When monoclinic (P21/c) HfO2 with Lu on 6.25% of the cation sites and Nb on 6.25% of the cation sites (stress-free, one quasi-random Hf28Lu2Nb2O64 cell) is calculated with DFT (r2SCAN), the ε$_r$^S (static, mean) is 18.5, the lowest principal static dielectric constant at constant strain is 15.1, the intermediate principal component of the static permittivity tensor (clamped) is 19.4 and the largest principal low-frequency dielectric constant, clamped (fixed strain) is 21.2. When tetragonal P42/nmc ZrO$_2$ with Lu substituting 12.5% of the cation sites and charge-compensating vacancies on 3.12% of the O sites (zero stress, one Zr$_{28}$Lu$_4$O$_{62}$ special quasirandom structure (SQS)) is calculated with DFT-LDA (remark: the same calculation in r2SCAN+rVV10 missed its lab check), the ε$_r$^S (static, mean) is 32.6, the lowest principal static dielectric constant at constant strain is 26.2, the intermediate principal component of the static permittivity tensor (clamped) is 34.7 and the largest principal low-frequency dielectric constant, clamped (fixed strain) is 36.9. When polar o-Hf$_{0.5}$Zr$_{0.5}$O$_2$ co-doped on the cation sublattice with Y (12.5%) and W (6.25%) (zero stress, one Hf$_{13}$Zr$_{13}$Y$_4$W$_2$O$_{64}$ special quasirandom structure (SQS)) is calculated with hybrid DFT (HSE06), the ε$_r$^S (static, mean) is 24.6, the ε$_{11}$^S (static, a = long axis) is 20.0, the ε$_{22}$(0), electronic plus ionic, at fixed strain is 27.7 and the polar-axis (c) static dielectric constant, strain-clamped is 26.1. We ran DFT-LDA on tetragonal P42/nmc Hf$_{0.5}$Zr$_{0.5}$O$_2$ with Ga substituting 12.5% of the cation sites and charge-compensating vacancies on 3.12% of the O sites (in-plane cell vectors of the polar phase's (111) plane scaled by 0% biaxial strain, own orientation of lowest energy, one special quasi-random Hf$_{14}$Zr$_{14}$Ga$_4$O$_{62}$ cell) (remark: the same calculation in r2SCAN+rVV10 missed its lab check; the tetragonal cell is distorted, and is tetragonal only on average; linear only in small fields) and found that its ε$_r$^S (static, mean) is 29.0, its out-of-plane static permittivity at fixed strain, fourfold axis about 55° from the film normal is 33.4, its lowest principal static dielectric constant at constant strain is 23.5, its intermediate principal component of the static permittivity tensor (clamped) is 29.1 and its largest principal low-frequency dielectric constant, clamped (fixed strain) is 34.6. We ran DFT-LDA on rutile TiO2 with 1 Ge for Ti in 8 formula units ((110) film clamped to the lattice of SnO2, space group P1, the ideal rutile cell's axes a ≤ b, single domain at 0 K and fixed strain) (remark: the same calculation in r2SCAN+rVV10 missed its lab check; for one orientation of the dopants; the cell is polar, so this may be a frozen ferroelectric's response; undoped rutile TiO2 comes out much too soft) and found that its isotropic average of the static dielectric tensor is 127, its static ε$_r$ perpendicular to the film surface is 55.4, its ε$_a$(0) is 56.7, its static ε$_r$ along b is 65.1 and its static dielectric constant along c is 260. We ran r²SCAN+rVV10 on tetragonal P42/nmc HfO$_2$ with Ca substituting 3.12% of the cation sites and charge-compensating vacancies on 1.56% of the O sites (in-plane cell vectors of the polar phase's (111) plane scaled by -1% biaxial strain, own orientation of lowest energy, one special quasi-random Hf$_{31}$CaO$_{63}$ cell) (remark: this method missed its lab check; the tetragonal cell is distorted, and is tetragonal only on average) and found that its ε$_r$^S (static, mean) is 31.7, its out-of-plane static permittivity at fixed strain, fourfold axis about 55° from the film normal is 37.2, its lowest principal static dielectric constant at constant strain is 21.5, its intermediate principal component of the static permittivity tensor (clamped) is 31.8 and its largest principal low-frequency dielectric constant, clamped (fixed strain) is 41.7. We ran DFT (r2SCAN) on tetragonal P42/nmc HfO$_2$ with Co substituting 6.25% of the cation sites and charge-compensating vacancies on 3.12% of the O sites (zero stress, one Hf$_{30}$Co$_2$O$_{62}$ special quasirandom structure (SQS)) (remark: the same calculation in r2SCAN+rVV10 missed its lab check; the tetragonal cell is distorted, and is tetragonal only on average) and found that its ε$_r$^S (static, mean) is 34.7, its lowest principal static dielectric constant at constant strain is 19.3, its intermediate principal component of the static permittivity tensor (clamped) is 32.4 and its largest principal low-frequency dielectric constant, clamped (fixed strain) is 52.3. We ran r²SCAN+rVV10 with PBEsol's Born charges and ε∞ on anatase-type TiO$_2$ with Ti-site co-doping by 1 Be and 2 Sb per 8 formula units (most stable ordering identified (P1), optimized at zero stress, undistorted anatase axes labeled so that a ≤ b, single-domain state at 0 K and fixed strain) (remark: this method missed its lab check) and found that its isotropic average of the static dielectric tensor is 26.2, its ε$_a$(0) is 23.1, its static ε$_r$ along b is 39.7 and its static dielectric constant along c is 15.7. We ran DFT (PBEsol) on tetragonal P42/nmc ZrO$_2$ with Sc substituting 6.25% of the cation sites and charge-compensating vacancies on 1.56% of the O sites (in-plane cell vectors of the polar phase's (111) plane scaled by -3% biaxial strain, own orientation of lowest energy, one special quasi-random Zr$_{30}$Sc$_2$O$_{63}$ cell) (remark: the same calculation in r2SCAN+rVV10 missed its lab check; the tetragonal cell is distorted, and is tetragonal only on average) and found that its ε$_r$^S (static, mean) is 28.3, its out-of-plane static permittivity at fixed strain, fourfold axis about 55° from the film normal is 30.0, its lowest principal static dielectric constant at constant strain is 18.7, its intermediate principal component of the static permittivity tensor (clamped) is 29.4 and its largest principal low-frequency dielectric constant, clamped (fixed strain) is 36.9. We ran DFT (PBEsol) on Gd-substituted polar orthorhombic HfO$_2$ with Gd on 6.25% of cation sites and 1.56% of the O sites vacant to compensate it ((001) film, in-plane biaxial strain -1%, a single quasi-random Hf$_{30}$Gd$_2$O$_{63}$ configuration) (remark: not checked against measurements) and found that its ε$_r$^S (static, mean) is 21.7, its out-of-plane static dielectric constant at fixed strain is 22.8, its mean electronic dielectric constant is 5.09, its ε$_{11}$^S (static, a = long axis) is 19.3, its ε$_{22}$(0), electronic plus ionic, at fixed strain is 23.1 and its polar-axis (c) static dielectric constant, strain-clamped is 22.8. When o-HfO$_2$ (Pca2₁, polar) ((101) growth plane, +2% biaxial strain) is calculated with DFT (r2SCAN) (remark: not checked against measurements), the ε$_r$^S (static, mean) is 24.1, the out-of-plane static dielectric constant at fixed strain is 21.2, the mean electronic dielectric constant is 4.70, the ε$_{11}$^S (static, a = long axis) is 20.0, the ε$_{22}$(0), electronic plus ionic, at fixed strain is 27.6 and the polar-axis (c) static dielectric constant, strain-clamped is 24.7. We ran r²SCAN+rVV10 on polar orthorhombic (Pca21) HfO2 with uncompensated vacancies on 1.56% of the O sites ((001) film at +2% biaxial strain, Hf32O63 cell) (remark: not checked against measurements) and found that its ε$_r$^S (static, mean) is 23.2, its out-of-plane static dielectric constant at fixed strain is 23.1, its mean electronic dielectric constant is 4.89, its ε$_{11}$^S (static, a = long axis) is 20.2, its ε$_{22}$(0), electronic plus ionic, at fixed strain is 26.2 and its polar-axis (c) static dielectric constant, strain-clamped is 23.1. We ran r²SCAN+rVV10 with PBEsol's Born charges and ε∞ on rock-salt-structured MgO with Mg-site Be substitution (2 in 16 f.u.) (one quasi-random cell, (001) film at -2% biaxial strain, space group P1, pseudocubic axes a ≤ b, single domain at 0 K and fixed strain) (remark: this method missed its lab check; r2SCAN+rVV10 misses the rise in permittivity seen in real (Be,Mg)O films) and found that its isotropic average of the static dielectric tensor is 9.78, its static ε$_r$ perpendicular to the film surface is 11.2, its ε$_a$(0) is 8.52, its static ε$_r$ along b is 9.60 and its static dielectric constant along c is 11.2. When defective monoclinic HfO$_2$ (P21/c) containing non-charge-compensated O vacancies, 3.12% of O sites (epitaxially matched to polar-phase (001) at +2% in-plane biaxial strain, oriented to minimize its own energy, Hf$_{32}$O$_{62}$ cell) is calculated with DFT (r2SCAN) (remark: not checked against measurements), the ε$_r$^S (static, mean) is 17.9, the out-of-plane static dielectric constant at constant strain, long and twofold axes lying in the film plane is 20.4, the mean electronic dielectric constant is 4.96, the lowest principal static dielectric constant at constant strain is 15.0, the intermediate principal component of the static permittivity tensor (clamped) is 18.2 and the largest principal low-frequency dielectric constant, clamped (fixed strain) is 20.5. We ran DFT-LDA on anatase TiO2 with 1 Y for Ti and 1 Ta for Ti in 16 formula units (lowest arrangement found, stress-free, space group P1, the ideal anatase cell's axes a ≤ b, single domain at 0 K and fixed strain) (remark: the same calculation in r2SCAN+rVV10 missed its lab check; a very soft mode makes the permittivity uncertain along one axis; the cell is polar, so this may be a frozen ferroelectric's response) and found that its isotropic average of the static dielectric tensor is 61.5, its ε$_a$(0) is 109, its static ε$_r$ along b is 49.6 and its static dielectric constant along c is 25.4. When the P21/c monoclinic phase of HfO$_2$ with Er dopants at 18.8% of cation sites and charge-neutralizing O vacancies at 4.69% of sites (zero stress, one Hf$_{26}$Er$_6$O$_{61}$ special quasirandom structure (SQS)) is calculated with hybrid DFT (HSE06), the ε$_r$^S (static, mean) is 16.3, the lowest principal static dielectric constant at constant strain is 14.6, the intermediate principal component of the static permittivity tensor (clamped) is 16.7 and the largest principal low-frequency dielectric constant, clamped (fixed strain) is 17.6.